Calculated properties

Task: estimate the r²SCAN + T-matrix and Boltzmann transport result for Au on In's site in ZnInGaO4 (R3m) (ordered model, charge +2, no free-carrier scattering, 1e20 defects/cm³, averaged over directions) (remark: this method missed its lab check on dopants that give free carriers; the defect's scattering is probably a little low; the change in the bonds probably reaches beyond the atoms calculated; the real, disordered material conducts heat much less well; probably a little high, from the phonon mesh).
Answer: reduction in lattice thermal conductivity at 300 K 15 % and defect-induced thermal resistivity at 300 K 7.3 m K/kW

Q: What does scalar-relativistic Hartree-Fock give for an isolated pair of neutral B and Pt atoms (lowest electronic state found, relative to the separate atoms) (remark: not checked against measurements)?
A: The pair interaction energy at an interatomic distance of 0.5 Å is 614.8 eV, the pair interaction energy at an interatomic distance of 0.6 Å is 347.3 eV and the pair interaction energy at an interatomic distance of 0.7 Å is 203.5 eV.

Q: What does HSE06 on r²SCAN+rVV10 geometries give for a free-standing (101) film of 6 cation layers cut from polar orthorhombic (Pca21) HfO2 (polar axis c, 1×2 cell, with 1 × (O²⁻ added on the positive face and O²⁻ taken off on the negative face) per 73 Å² cell) (remark: not checked against measurements)?
A: The surface energy per unit area (mean of both faces) is 1.72 J m⁻², the total energy relative to the bulk m-phase (P21/c) is 725.0 meV per cation, the energy of the parent bulk crystal relative to the bulk monoclinic (P21/c) phase is 72.4 meV per cation, the per-pair energy of adding charges to the surfaces of the bare film (negative means energetically favourable) is -1.837 eV, the vacuum level of the positively polarized surface relative to the negatively polarized surface is 0.31 eV and the Δ(E_vac − E_VBM) relative to the bare film (bulk VBM, mean of the two faces) is 0.15 eV.

Q: What does ωB97X-D3(BJ) give for gaseous MoO2Cl(OMe)⁺ (doublet, cation of: chloro(methoxo)dioxomolybdenum)?
A: The ZPE is 1.263 eV.

Q: What does ωB97M-V/SMD//B3LYP-D4 give for the first transition state in the aqueous cleavage of the Si-N bond of Si(NHSiH3)(NH2)2-NH2 (a cluster model of silicon nitride) by HF with H3O⁺ (3 further explicit waters, etchant at 1 mol/L, its parts already together, associative path; at this point: Si-O forms)?
A: The Si–N(leaving group) Wiberg bond index is 0.93, the IAO-derived charge of the silicon center is 1.77 e, the leaving N atom charge (IAO) is -1.02 e and the Wiberg bond order of the Si–O bond being formed is 0.10.

Q: What does transition-state theory on rev-vdW-DF2//r²SCAN+rVV10 give for the reaction O-H* + Ru(EtCp)2 → O-Ru(EtCp)* + EtCpH (Ru(EtCp)2 = bis(ethylcyclopentadienyl)ruthenium) at a full inhibitor layer of CF3COOH (bound by CF3COOH + OH* → C2O2F3* + H2O; 3.4 per nm²), less one molecule per cell, on amorphous SiO2 with 4.1 OH per nm² (1.45 nm² cell, gas at 10 Pa) (remark: not checked against measurements; an unconfirmed saddle; one patch of a glass that a learned potential made; the slab has a lower form; with estimated vibrations)?
A: The Arrhenius activation energy at 250 °C, relative to the adsorbed state is 2.58 eV, the log10 of the surface reaction rate constant relative to the adsorbed state, k in s⁻¹, T = 250 °C is -13.8, the log10(k_−1/s⁻¹) for the reverse step at 250 °C is 6.7 and the base-10 logarithm of the reactive sticking coefficient, 250 °C is -26.1.

Q: What does DFT (PBEsol) give for H segregant at the N-terminated Ir(111)/WC-type TaN(0001) coincidence interface (1 solute per 1.02 nm², 16:13 surface unit cell match, twist angle 13.9°, TaN strain 2.7% and 2.7%) (remark: not checked against measurements; an idealized interface, with no sites tried inside the TaN)?
A: The E_seg at the most stable segregation site, relative to an interstitial site in bulk Ir (negative if bound) is -1.13 eV.

Task: estimate the scalar-relativistic ωB97M-V result for the isolated neutral P–Ir diatomic system (lowest electronic state found, head-on collision, vs. center-of-mass energy) (remark: not checked against measurements).
Answer: minimum internuclear distance at a collision energy of 1000 eV 0.580 Å and minimum internuclear distance at a collision energy of 3000 eV 0.4082 Å

Q: What does r2SCAN meta-GGA give for zirconium at the coincidence-lattice interface of copper (111) with the (0001) face of β-phase Si3N4 (1 solute per 0.50 nm², 9:1 surface unit cell match, twist angle 0°, Si3N4 strain -0.3% and -0.3%) (remark: not checked against measurements; an idealized interface, with no sites tried inside the Si3N4; the conductor would break within itself first; the fracture surfaces are metastable; includes a transfer of charge that parted faces wouldn't have)?
A: The free-surface segregation energy, solute on the Si3N4 fracture surface, referenced to a substitutional site in bulk copper (negative if bound) is -2.52 eV.

Task: estimate the RPBE//rev-vdW-DF2 result for cyclo[C(CCH)CCHCHCH] adsorbed on Ni/Si-terminated NiSi(111) (remark: the same calculation in rev-vdW-DF2 missed its lab check).
Answer: formation energy w.r.t. CH4(g) + H2(g) 9.71 eV

Q: What does TASK on r²SCAN geometries give for SiGe (F-43m) with P on 0.926% of the Ge sites (2.2×10²⁰ cm⁻³) (ordered alloy, periodic array of neutral dopants, at the undoped r2SCAN lattice, no spin-orbit coupling) (remark: not checked against measurements)?
A: The shift of the valence band maximum on doping, referenced to the host atomic cores is -0.019 eV, the unfolded weight at the valence band edge Ev is 99 %, the atom-projected weight of P at the valence band edge EV is 0.3 %, the EC(doped) − EC(undoped) with the host cores aligned is -0.036 eV, the Bloch spectral weight of the CB edge is 98 % and the percentage contribution of phosphorus to the conduction band minimum (CBM) is 1.5 %.

Q: What does r²SCAN+rVV10 with spin–orbit coupling give for interstitial Pt inside the layer in free-standing monolayer 1T-PtS2 (remark: the same atoms are lower as another defect; such values missed their lab check)?
A: The donor level (+/0) above Ev is 0.39 eV, the donor ionization energy (+/0) is 1.63 eV, the charge-state transition energy E(+1/0) on the absolute vacuum scale is -6.21 eV, the acceptor ionization energy (0/-) is 1.63 eV, the acceptor level (0/-) below Ec is 0.39 eV and the charge-state transition energy E(0/-1) on the absolute vacuum scale is -4.97 eV.

Task: estimate the r2SCAN meta-GGA result for O segregated at the Σ3 (112)[1-10] symmetric tilt grain boundary in fcc Al (solute concentration at the boundary of 1 atom/0.78 nm²) (remark: not checked against measurements).
Answer: segregation energy of the interstitial solute to the free surface, referenced to an interstitial site in bulk Al, most favourable site on either fracture surface (negative favours segregation) -0.84 eV

Q: What does r²SCAN+rVV10 give for S substituting for Al at the coincidence interface of NiAl(110) with two sheets of graphene (substituting on the most compressed Al site, one solute atom per 1.04 nm², matched at 9:20 surface cells, rotated by 30°, graphene strained by 0.8% and -1.2%) (remark: not checked against measurements; an idealized interface, with no sites tried inside the graphene)?
A: The segregation energy from substitutional solution in the NiAl bulk (negative when the solute is bound) is -0.47 eV.

Q: What does transition-state theory on optB88-vdW//r²SCAN+rVV10 give for the reaction Mo(PhEt)2 → C16H19Mo* + H* (by C-H scission, on the surface's metal atoms; Mo(PhEt)2 = bis(ethylbenzene)molybdenum) at a full inhibitor layer of pyridine (bound by pyridine → C5H4N* + ½ H2; 4.5 per nm²), less one molecule per cell, on bare TiN(100) (1.78 nm² cell, gas at 10 Pa) (remark: not checked against measurements; an unconfirmed saddle; other bonds change too; with estimated vibrations)?
A: The log10(k_−1/s⁻¹) for the reverse step at 250 °C is -1.8.

Q: What does ωB97M-V//PBE0-D3(BJ) give for the gas-phase reaction Si(OMe)4 → SiH(OMe)3 + HCHO (remark: not checked against measurements)?
A: The ΔrH(298 K) is 207.7 kJ mol⁻¹, the free energy change ΔG for the reaction at 298 K, 1 bar is 156 kJ mol⁻¹, the free energy change ΔG for the reaction at 500 K, 1 bar is 120 kJ mol⁻¹ and the free energy change ΔG for the reaction at 700 K, 1 bar is 84 kJ mol⁻¹.

Task: estimate the detailed balance with unit sticking on rev-vdW-DF2 result for N(CH3)3 adsorbed on Ru(0001) (remark: this method missed its lab check on binding energies).
Answer: log10 of the rate constant for desorption in s⁻¹ at 200 °C 3.8, log10 of the rate constant for desorption in s⁻¹ at 300 °C 6.1 and log10 of the rate constant for desorption in s⁻¹ at 400 °C 7.6

Q: What does r2SCAN meta-GGA give for an O atom (bonded to 2 In and 1 Ga; 3.59 Å from the defect) at interstitial H (charge -1; as a hydroxyl; nearest metals Ga at 2.4 Å, Ga at 2.7 Å, In at 2.7 Å, Ga at 2.8 Å and Ga at 3.1 Å) in a-InGaZnO (In:Ga:Zn = 2:1:1) (remark: not checked against measurements; a learned potential made the glass; the structure isn't a minimum in HSE06; it may ionize in a larger cell; metals trap two of the electrons, and in HSE06 such forms are almost never as stable as charge +1; without the cell's charged background, about 0.2 eV higher per unit of positive charge; with the core hole its sign may differ)?
A: The initial-state ΔBE(O 1s) vs. the O mean in the defect-free film is 0.36 eV and the initial-state ΔBE(O 1s) vs. the same atom without the defect is 0.40 eV.

Task: estimate the r²SCAN+rVV10 result for SiMe2(NMe2)2 adsorbed on bare cubic TaN(100), distorted (coverage 0.65 × 10¹⁴ cm⁻², molecular state) (remark: partly dissociated, with a bond stretched by over 18%; the thin slab distorts; the surface is metastable, as it has a lower form).
Answer: surface preparation energy (distortion to the adsorption geometry) 0.48 eV, deformation energy of the adsorbate 3.85 eV, adsorbate-surface interaction energy E_int at the adsorbed geometry -6.84 eV and nonlocal vdW term of the adsorption energy -0.99 eV

Task: estimate the G₀W₀@r²SCAN + r²SCAN+rVV10 relaxation energies result for the Ti_Mo defect in 2H-molybdenum(IV) sulfide (remark: not converged with the cell's size; less sure for a partly filled d or f shell; not checked against measurements).
Answer: acceptor ionization energy (0/-) 0.33 eV

Q: What does CCSD(T)//ωB97X-D3(BJ) give for dissociative electron ionisation of an isolated SnCl2(NH3) molecule into SnCl(NH3)⁺, atomic chlorine and 2 outgoing electrons (remark: not checked against measurements)?
A: The 0 K thermochemical limit for the reaction is 10.31 eV.

Q: What does ωB97M-V/C-PCM//B3LYP-D4 give for aqueous B-N scission with F⁻ as the etching species (B(OH)2-NHSiH3 cluster for SiBN) (extra explicit waters: 3, etchant: 1 M, mechanism: associative) (remark: this method missed its lab check; the change with temperature is unreliable)?
A: The log10 of the per-bond transition state theory rate in s⁻¹ at 80 °C in 1 M etchant is 0.1.

Task: estimate the r²SCAN+rVV10 with HSE06 band edges result for the Ni_i defect in 2H-tungsten diselenide (using elemental reference phases for the atomic chemical potentials) (remark: a lower state may be missing; not checked against measurements).
Answer: formation energy ΔEf with the Fermi level at the center of the bandgap 1.14 eV and favored charge state for the Fermi level at the gap center 0.00 e

Task: estimate the r²SCAN + T-matrix and Boltzmann transport result for the Sc_Ga defect in beta-gallia (oct. Ga site, uncharged, defect conc. 1E20/cm³) (remark: this method missed its lab check).
Answer: mean phonon-defect scattering rate at 1.5 THz (force-constant perturbation only) 0.26 ns⁻¹, mean phonon-defect scattering rate at 2 THz (force-constant perturbation only) 0.99 ns⁻¹, mean phonon-defect scattering rate at 3 THz (force-constant perturbation only) 7.1 ns⁻¹, mean phonon-defect scattering rate at 4 THz (force-constant perturbation only) 21 ns⁻¹ and mean phonon-defect scattering rate at 6 THz (force-constant perturbation only) 14 ns⁻¹

Q: What does r²SCAN with a full core hole give for an O atom (neighbours In at 2.07 Å (which has 5 O), In at 2.15 Å (6 O), In at 2.19 Å (6 O)) in a-InGaZnO (In:Ga:Zn = 10:1:1) (quenched structure 2, no defects, broadening of 1 eV, energy axis shifted so the ZnO peak matches experiment) (remark: not checked against measurements; a learned potential made the glass)?
A: The O K-edge absorption cross section at the 1st of 3 peaks is 0.89 Mb, the O K-edge XANES peak height (absolute cross section, 2nd of 3 peaks) is 0.78 Mb and the photoabsorption cross-section σ at the 3rd of 3 O K-edge peaks is 0.64 Mb.

Task: estimate the PBEsol + Boltzmann transport with a constant mean free path result for Na2Ca2Ta3O10 (I4/mmm) (r2SCAN structure) (remark: not checked against measurements).
Answer: transverse orbital magnetoresistance Δρ/ρ at Bλ = 100 T nm (averaged over three axes) 0.87 %, transverse orbital magnetoresistance Δρ/ρ at Bλ = 1000 T nm (averaged over three axes) 56 %, orbital contribution to the longitudinal magnetoresistance at Bλ = 100 T nm, averaged over x, y and z 0.31 % and orbital contribution to the longitudinal magnetoresistance at Bλ = 1000 T nm, averaged over x, y and z 3.8 %

Q: What does harmonic transition-state theory on optB88-vdW//rev-vdW-DF2 give for *CCHCHO + *O → *CCHCO + *OH on Ir(111) (remark: the same calculation in rev-vdW-DF2 missed its lab check on barriers)?
A: The log10 of the forward rate constant in s⁻¹ at 200 °C, per site at unit coverages is -4.7, the log10 of the forward rate constant in s⁻¹ at 300 °C, per site at unit coverages is -1.4, the log10 of the forward rate constant in s⁻¹ at 400 °C, per site at unit coverages is 1.0 and the log10 of the reverse rate constant in s⁻¹ at 300 °C, per site at unit coverages is -0.3.

Q: What does transition-state theory on r²SCAN+rVV10 give for the reaction BH3(g) → BH2* + H* (dissociative adsorption; BH2 goes to the Si atom and H to the P atom) at the two atoms of one dimer (bare Si and bare P) on adsorbate-free Si(001)-(2×1) (surface supercell of 2.36 nm²) (remark: this method missed its lab check on barriers; a lower path may exist)?
A: The log10 of the surface reaction rate constant in s⁻¹, starting from the adsorbed state, at 400 °C is 6.3, the log10 of the surface reaction rate constant in s⁻¹, starting from the adsorbed state, at 600 °C is 8.1, the log10 of the surface reaction rate constant in s⁻¹, starting from the adsorbed state, at 800 °C is 9.2 and the log10 of the surface reaction rate constant in s⁻¹, starting from the adsorbed state, at 1000 °C is 10.0.

Task: estimate the transition-state theory on r²SCAN+rVV10 result for the reaction [C4H9S]* + MoO2Cl2 → Cl* + [C4H9S]MoO2Cl at a full inhibitor layer of butanethiol (bound by BuSH + OH* → C4H9S* + H2O; 3.1 per nm²), less one molecule per cell, on amorphous Ta2O5 with 4.7 OH/nm² (1.27 nm² periodic slab, gas held at 10 Pa) (remark: not checked against measurements; one patch of a glass that a learned potential made; the slab has a lower form; with estimated vibrations).
Answer: log10 of the net turnover frequency in s⁻¹ at 250 °C, neglecting competing reactions 3.7, log10 of the net turnover frequency in s⁻¹ at 400 °C, neglecting competing reactions 2.8 and log10 of the net turnover frequency in s⁻¹ at 550 °C, neglecting competing reactions 2.1

Task: estimate the HSE06 hybrid DFT result for the Fe_i defect in β-silicon nitride (charge +2, spin 2, about Ci symmetry, nucleus: Si with 4 N at 1.70 to 1.77 Å, 2.83 Å from the atom with the most spin, mean of 2 alike, the lower in isotropic coupling's size of 2 such) (remark: the isotropic part lacks core polarization).
Answer: ²⁹Si A-tensor principal component of least magnitude 0.81 MHz, ²⁹Si principal hyperfine coupling constant (intermediate in magnitude) 0.84 MHz and largest-magnitude principal value of the ²⁹Si hyperfine tensor -1.10 MHz

Q: What does RPBE//rev-vdW-DF2 give for the reaction W(CH3)2* + H* → W(CH3)* + CH4* on Si-terminated tetragonal WSi2(112) (remark: a much lower path may exist)?
A: The activation energy relative to the separately adsorbed reactants is 1.19 eV.

Q: What does r²SCAN+rVV10 give for the removal of one surface atom as PtBr2(g) on initially bare Pt(111), after adsorbing 11.2 Br per nm² (0.80 nm² cell) (remark: not checked against measurements; a rebuilt layer, which a real surface needn't reach; an upper bound; r2SCAN+rVV10's magnetism here may be an artefact)?
A: The energy of removal at the most favourable site found, using surface ligands where any are needed is 2.66 eV.